First-principles data

Within HSE06+D3, monoclinic TiSe2Br2 [#12] is found to have a theoretical minimum vertical band gap of 1.805 eV.

alpha-cristobalite germanium dioxide [#92] (+2% biaxial strain in the (110) plane) was studied in DFT-LDA, where its theoretical minimum vertical band gap equals 3.647 eV. In experiments on unstrained GeO2 (rutile, P42/mnm), the band gap is 4.6 eV.

Within PBE0, orthorhombic CdHg3Te4 [#25] is found to have a theoretical minimum vertical band gap of 0.823 eV.

Within WC, CsNbCl6 [R-3] (at 8 GPa) is found to have a theoretical minimum vertical band gap of 2.156 eV.

Mg2ZnCdTe4 [Pm] (+2.4% biaxial strain in the (001) plane) was studied in HSE06 hybrid DFT, where its theoretical minimum vertical band gap equals 2.134 eV.

monoclinic ZnCd3S2Te2 [#8] was studied in vdW-DF3-opt1, where its theoretical minimum vertical band gap equals 0.456 eV.

rhombohedral Cd2Zn3S2Te3 [#160] was studied in r2SCAN meta-GGA, where its theoretical minimum vertical band gap equals 0.504 eV.

Within TASK, tetragonal CsKCa2Sb2 [#99] is found to have a theoretical minimum vertical band gap of 2.858 eV.